Calculated properties

When interstitial iridium in sapphire (Al2O3) (charge 0, spin 1/2, about C1 symmetry, nucleus: O with 3 Al at 1.84 to 1.88 Å and 1 Ir at 2.01 Å, 2.01 Å from the atom with the most spin) is calculated with hybrid DFT (HSE06) (remark: this charge is never the stable one), the spin-up minus spin-down p occupation in the atom's PAW sphere is 0.042 electrons.
We ran hybrid DFT (HSE06) on a fluorine–titanium defect pair (F_{O}–Ti_{Ga}) in beta-Ga2O3 (charge +1, spin 1/2, on the O site with 3 Ga at a mean 1.91 Å and the Ga site with 6 O at a mean 2.00 Å, about C1 symmetry, nucleus: O with 2 Ga at 1.83 to 1.93 Å and 1 Ti at 1.99 Å, 1.99 Å from the atom with the most spin) and found that its spin-up minus spin-down p occupation in the atom's PAW sphere is -0.001 electrons.
We ran hybrid DFT (HSE06) on a boron–phosphorus defect pair (B_{Ga}–P_{N}) in wurtzite GaN (space group P6_3mc, no. 186) (charge +1, spin 1/2, about Cs symmetry, nucleus: N with 1 B at 1.58 Å and 3 Ga at 2.00 to 2.09 Å, 2.87 Å from the atom with the most spin) (remark: this charge is never the stable one) and found that its spin-up minus spin-down p occupation in the atom's PAW sphere is 0.070 electrons.